Simulation summary

| Compound | Symmetry | Case | Functional | Result |
|---|---|---|---|---|
| Mo5Ge3 | #140 | - | DFT-HSE06 | near-Fermi-level density of states (DOS, window half-width ≈ 0.4 eV) 0.483 states/eV per atom |
| Y2Pt2In | #127 | - | DFT-r2SCAN | calculated energy band gap 0.00 eV |
| NaLi5Se6 | #155 | - | SevenNet-0 (machine-learned potential) | Voigt–Reuss–Hill shear modulus 5.93 GPa; Young's modulus E in the Hill approximation 16.40 GPa; elastic stiffness c11 29.45 GPa; elastic stiffness c12 26.76 GPa; elastic stiffness c13 -0.20 GPa; elastic stiffness c33 109.3 GPa |
| ordered Si0.5Ge0.125Sn0.375 | #156 | -0.8% biaxial strain in the (0001) plane | PET-MAD-S 1.6 (machine-learned potential) | cell volume per atom 25.5 Å^3/atom |
| Sn5CdTe6 | #12 | +2% uniaxial strain along [010] | SG4 | total energy per atom referenced to zero strain 1.540 meV per atom; σ (uniaxial, tension positive) 0.830 GPa |
| ordered Mg0.5Cd0.5Se | #115 | - | SevenNet-0 (machine-learned potential) | elastic stiffness c44 22.45 GPa; νH 0.342; longitudinal wave velocity of the polycrystalline aggregate 3.912 km/s; transverse elastic wave velocity in the polycrystal 1.919 km/s; ΘD (elastic) 210.3 K |
| La2NiVO6 | #148 | - | DFT-HSE06 | maximum atom-resolved spin moment 1.700 μ_B |
| IrCuO3 | #12 | - | DFT-r2SCAN | cell volume per atom 11.3 Å^3/atom |